Computed values

According to DD-r2SCAN, Hg on Hf's site in monoclinic HfO2 (P21/c) (net spin 0 μB at charge 0 and 1 μB at charge -1) (remark: a lower electronic state was found; one vibration describes it poorly; such values missed their lab check) has a SHR in charge state 0, from the geometry of charge state -1 of 21, an energy of the effective phonon mode at charge 0, 1D configuration coordinate for the 0/-1 transition of 76 meV, a SHR in charge state -1, from the geometry of charge state 0 of 150 and an energy of the effective phonon mode at charge -1, 1D configuration coordinate for the 0/-1 transition of 27 meV.
According to r2SCAN, Fe(i) in α-quartz SiO2 (P3221, trigonal) (net magnetization 3 μB (q = +1), 4 μB (q = 0), metastable geometry for q = +1) (remark: the spin is unsure; one vibration describes it poorly; such values missed their lab check) has a SHR in charge state +1, from the geometry of charge state 0 of 71, an energy of the effective phonon mode at charge +1, 1D configuration coordinate for the +1/0 transition of 41 meV, an energy of the effective phonon mode at charge 0, 1D configuration coordinate for the +1/0 transition of 21 meV and an emission FWHM at 0 K for hole capture in charge state 0 of 0.53 eV.
At the DD-r2SCAN level, Sb(Ga) in GaN (total magnetization (μB): 1 for q = +1, 0 for q = 0) (remark: one vibration describes it poorly; such values missed their lab check) shows a SHR in charge state +1, from the geometry of charge state 0 of 40, an energy of the effective phonon mode at charge +1, 1D configuration coordinate for the +1/0 transition of 34 meV, a SHR in charge state 0, from the geometry of charge state +1 of 20, an energy of the effective phonon mode at charge 0, 1D configuration coordinate for the +1/0 transition of 32 meV and an emission FWHM at 0 K for hole capture in charge state 0 of 0.47 eV.
At the HISS level, Ag(i) in β-Si3N4 (total magnetization (μB): 0 for q = -1, 1 for q = -2) (remark: one charge is never the lowest (negative U); one vibration describes it poorly; such values missed their lab check) shows a SHR in charge state -1, from the geometry of charge state -2 of 37, an energy of the effective phonon mode at charge -1, 1D configuration coordinate for the -1/-2 transition of 40 meV, an energy of the effective phonon mode at charge -2, 1D configuration coordinate for the -1/-2 transition of 45 meV and an emission FWHM at 0 K for hole capture in charge state -2 of 0.43 eV.
According to DD-r2SCAN, Se(O) in α-Al2O3 (net spin 1 μB at charge +3 and 0 μB at charge +2, in a metastable form at charge +3 and +2) (remark: one charge is never the lowest (negative U); one vibration describes it poorly; such values missed their lab check) has a SHR in charge state +3, from the geometry of charge state +2 of 75, an energy of the effective phonon mode at charge +3, 1D configuration coordinate for the +3/+2 transition of 25 meV, a SHR in charge state +2, from the geometry of charge state +3 of 80, an energy of the effective phonon mode at charge +2, 1D configuration coordinate for the +3/+2 transition of 27 meV, an emission linewidth at 0 K for electron capture by the +3 charge state of 0.59 eV and an emission FWHM at 0 K for hole capture in charge state +2 of 0.51 eV.
According to HSE06, Re on Zr's site in monoclinic ZrO2 (P21/c) (net spin 1 μB at charge -2 and 0 μB at charge -3) (remark: one charge is never the lowest (negative U); the spin is unsure; one vibration describes it poorly; such values missed their lab check) has a SHR in charge state -2, from the geometry of charge state -3 of 42, an energy of the effective phonon mode at charge -2, 1D configuration coordinate for the -2/-3 transition of 19 meV, a SHR in charge state -3, from the geometry of charge state -2 of 37 and an energy of the effective phonon mode at charge -3, 1D configuration coordinate for the -2/-3 transition of 23 meV.
At the HISS level, the (Sn(In) + V(O)) complex in monoclinic ZnGaInO4 (P2/m, monoclinic) (ordered cation sublattice, In site [6 O, avg. 2.19 Å] and O site [1 Ga + 3 In, avg. 2.15 Å], net moment 0 μB (charge +3) and 1 μB (charge +2), charge +2 in a metastable configuration) (remark: one charge is never the lowest (negative U); the pair isn't bound at some charges; one vibration describes it poorly; such values missed their lab check) shows a SHR in charge state +3, from the geometry of charge state +2 of 58, an energy of the effective phonon mode at charge +3, 1D configuration coordinate for the +3/+2 transition of 20 meV, an energy of the effective phonon mode at charge +2, 1D configuration coordinate for the +3/+2 transition of 19 meV and an emission FWHM at 0 K for hole capture in charge state +2 of 0.41 eV.
At the HISS level, Pd on Si's site next to interstitial H in diamond cubic Si (Fd-3m) (net spin 1 μB at charge 0 and 0 μB at charge -1) (remark: the spin is unsure; a lower electronic state was found; one vibration describes it poorly; such values missed their lab check) shows a SHR in charge state 0, from the geometry of charge state -1 of 7.8, an energy of the effective phonon mode at charge 0, 1D configuration coordinate for the 0/-1 transition of 30 meV, a SHR in charge state -1, from the geometry of charge state 0 of 7.9, an energy of the effective phonon mode at charge -1, 1D configuration coordinate for the 0/-1 transition of 24 meV, an emission linewidth at 0 K for electron capture by the 0 charge state of 0.07 eV and an emission FWHM at 0 K for hole capture in charge state -1 of 0.03 eV.